DFT results

[PET-OMat-S (machine-learned potential)] RuPt3 (Pm-3m): energy of formation = 0.07 eV/atom
[DFT (r2SCAN)] AgGeSiP3 (Cm, monoclinic): lattice constant a = 12.74 Å, lattice constant b = 3.753 Å, lattice constant c = 5.608 Å, density = 4.150 g/cm³, mean distance to the nearest neighbour = 2.282 Å, β of the conventional cell = 115.9 °